Task: estimate the PBE0-D3(BJ)//ωB97X-D3(BJ) result for the gas-phase reaction MoCp2 + B(OH)(OSiH3)2 → MoH(OB(OSiH3)2)Cp2 (second reactant: a molecular model of boron's hydroxyl; surface modeled: silica) (remark: not checked against measurements).
Answer: 298 K activation enthalpy for the triplet channel measured from the separated-reactant asymptote 88.7 kJ mol⁻¹

Q: What does CCSD(T)//ωB97X-D3(BJ) give for the gas-phase reaction between BCl3 and GeH3 yielding BCl2 and GeH3Cl by abstraction (remark: the same calculation in ωB97M-V missed its lab check on activation energies; its basis overbinds saddles with such heavy atoms, so the barrier is probably too low)?
A: The enthalpy barrier at 298 K with respect to the free reactants on the doublet potential energy surface is 92.6 kJ mol⁻¹.

Task: estimate the r2SCAN-D4//ωB97X-D3(BJ) result for the gas-phase proton-transfer ligand exchange between SiF2(CH3)(N(CH3)2) and HF forming SiF3N(CH3)2 + CH4 (remark: the same calculation in ωB97M-V missed its lab check on activation energies).
Answer: activation enthalpy at 298 K relative to the separated reactants on the singlet surface 106.7 kJ mol⁻¹

Task: estimate the r2SCAN-D4//ωB97X-D3(BJ) result for the gas-phase protolysis Ga(CH3)3 + CH3CH2OH → Ga(CH3CH2O)(CH3)2 + CH4 (remark: the same calculation in ωB97M-V missed its lab check on activation energies).
Answer: activation enthalpy at 298 K relative to the separated reactants on the singlet surface 10.4 kJ mol⁻¹

Task: estimate the ωB97M-V//ωB97X-D3(BJ) result for the gas-phase oxidative addition IrH(PF3)3 + CH3CH2I → IrH(C2H5)I(PF3)3 (remark: this method missed its lab check on activation energies; backside and radical paths weren't searched).
Answer: activation enthalpy at 298 K relative to the separated reactants on the singlet surface 66.5 kJ mol⁻¹

Task: estimate the CCSD(T)//ωB97X-D3(BJ) result for the gas-phase oxidative addition CoCl2 + CH4 → CoH(CH3)Cl2 (remark: the same calculation in ωB97M-V missed its lab check on activation energies; the saddle lies below the product; a large T1 diagnostic; its basis overbinds saddles with such heavy atoms, so the barrier is probably too low).
Answer: enthalpy barrier at 298 K with respect to the free reactants on the doublet potential energy surface 167.9 kJ mol⁻¹

Q: What does ωB97M-V//ωB97X-D3(BJ) give for the gas-phase reaction between VCl4 and CH3 yielding VCl3 and CH3Cl by abstraction (remark: this method missed its lab check on activation energies)?
A: The 298 K activation enthalpy for the triplet channel measured from the separated-reactant asymptote is 12.6 kJ mol⁻¹.

Task: estimate the PBE0-D3(BJ)//ωB97X-D3(BJ) result for the oxidative addition IrH(PF3)3(g) + CH3OH(g) → IrH2(CH3O)(PF3)3(g) (remark: the same calculation in ωB97M-V missed its lab check on activation energies; the saddle lies below the product; strong spin-orbit coupling is left out).
Answer: activation enthalpy at 298 K relative to the separated reactants on the singlet surface 86.6 kJ mol⁻¹

Q: What does PBE0-D3(BJ)//ωB97X-D3(BJ) give for the gas-phase protolysis TiCp(OH)2Cl + H2O → TiCp(OH)3 + HCl (remark: the same calculation in ωB97M-V missed its lab check on activation energies; the saddle lies below the separated products)?
A: The activation enthalpy at 298 K relative to the separated reactants on the singlet surface is 19.9 kJ mol⁻¹.

Task: estimate the PBE0-D3(BJ)//ωB97X-D3(BJ) result for BCl2NH2 + NH3 → BCl(NH2)2 + HCl (gas-phase protonolysis) (remark: the same calculation in ωB97M-V missed its lab check on activation energies).
Answer: activation enthalpy at 298 K relative to the separated reactants on the singlet surface 24.9 kJ mol⁻¹

Q: What does r2SCAN-D4//ωB97X-D3(BJ) give for the gas-phase oxidative addition Pt(acac)2 + N2H4 → Pt(acac)2(NH2)2 (acac: acetylacetonate) (remark: the same calculation in ωB97M-V missed its lab check on activation energies; spin-contaminated)?
A: The activation enthalpy at 298 K relative to the separated reactants on the singlet surface is 196.9 kJ mol⁻¹.

Q: What does PW6B95-D3(BJ)//ωB97X-D3(BJ) give for the gas-phase protolysis SiH2ClF + HF → SiH2F2 + HCl (remark: the same calculation in ωB97M-V missed its lab check on activation energies)?
A: The activation enthalpy at 298 K relative to the separated reactants on the singlet surface is 87.9 kJ mol⁻¹.